Calculated properties

Calculations on intergranular diffusion of Cl along the Σ9 (221)[1-10] symmetric tilt boundary in fcc Cu with RPBE (remark: the same calculation in r2SCAN missed its lab check) yield an E(substitutional Cl) − E(most stable Cl state there) of 0.05 eV, an excess energy of the Cl_Cu–V_Cu defect complex over the most favorable Cl state there of 0.00 eV and an energy penalty for Cl as an interstitial or interstitialcy relative to its most stable state there of 0.64 eV.
With RPBE, we obtain for Cl transport along the (10-12)/[1-210] symmetric tilt grain boundary in hexagonal close-packed Ru (remark: the same calculation in r2SCAN missed its lab check) an E(substitutional Cl) − E(most stable Cl state there) of 0.00 eV, an excess energy of the Cl_Ru–V_Ru defect complex over the most favorable Cl state there of 0.56 eV and an energy penalty for Cl as an interstitial or interstitialcy relative to its most stable state there of 1.00 eV.
Calculations on Cl diffusion along the Σ11 (113)[1-10] symmetric tilt grain boundary in fcc Ir with r2SCAN meta-GGA (remark: this method missed its lab check) yield an E(substitutional Cl) − E(most stable Cl state there) of 0.01 eV and an excess energy of the Cl_Ir–V_Ir defect complex over the most favorable Cl state there of 0.00 eV.